Calculated properties

HSE06+TS (on r2SCAN+D4's structures) run on hexagonal mercuric oxide, scheme: MBD-FI, parts: chains finished: HSE06+TS chain binding energy = 208 meV/Å